DFT results

With r²SCAN + defect scattering theory, we obtain for Ni on Al's site in Ni5Al3 (space group Cmmm) (the 2b Al site, with the a axis shorter than b) (remark: not checked against measurements) a Δρ0,avg/c in the dilute limit of 11.4 μΩ cm per at.%, a residual resistivity increase per at.% of defects along [100], dilute limit of 10.1 μΩ cm per at.%, a dρ_0,b/dc (c → 0) of 14.7 μΩ cm per at.% and a specific residual resistivity along the c axis (dilute limit) of 9.58 μΩ cm per at.%.

Calculations on interstitial nitrogen (N_i) in Al3Lu (space group Pm-3m) with PBEsol + defect scattering theory (remark: not checked against measurements) yield a dρ_0/dc (c → 0) of 14.8 μΩ cm per at.%.